First-principles data

formula; space group; system; theory; misfit strain for the best simple lattice match to SrTiO3(111) [%]; strain ε of the best symmetry-retaining coincidence lattice with SrTiO3(111) [%]; lattice mismatch strain with SrTiO3(111) for the best simple match that retains symmetry [%]; minimal coincident interface area (MCIA) with SrTiO3(111) at 2% tolerance [Å²]
rhombohedral Cd2In3O12Sn3; R3, No. 146; substrate: SrTiO3(111); DFT-PBEsol; 0.50; 0.50; 0.5; 26